Calculated properties

compound, space group, theory, remark, highest optical phonon frequency at Γ [cm-1]
CuI₄In₃, #217, r2SCAN+rVV10, without LO-TO splitting, 111
LiCaSb, F-43m, r2SCAN+rVV10, without LO-TO splitting, 248
NaLi3Zn2Cl8, R-3m, r2SCAN+rVV10, without LO-TO splitting, 341
BF₄Rb, #216, r²SCAN, without LO-TO splitting, 1066